DFT results

formula & symmetry & theory & remark & formation energy [eV atom⁻¹] \\
\hline
La$_6$Ag$_2$SiGeS$_{14}$ & P3, no. 143 & SCAN & - & -1.8 \\
YSc$_2$AlN$_4$ & C2/m, no. 12 & GGA-PBEsol & doubtful: it includes the strain energy of another functional's geometry & -1.7 \\